Calculated properties

Within a mean-field microkinetic model on rev-vdW-DF2 (worse than guessing on published processes), the Ir(C2H4)2Cp/H2 thermal ALD process for Ir on Ir(211) (doses: 10 Pa for 2 s then 100 Pa for 10 s, with 5 s purges) (remark: this model missed its lab check; every site acts as a step edge in the model; the precursor already loosens a ligand as it lands; the model has no sink for the precursor's carbon, so any that stays limits growth; by-products leave only because the model's crowding weakens their binding; self-limited growth) is found to have a net growth per cycle (GPC) of Ir at 200 °C of 2.6 atoms/nm², a net growth per cycle (GPC) of Ir at 300 °C of 8.6 atoms/nm² and a net growth per cycle (GPC) of Ir at 400 °C of 3.4 atoms/nm².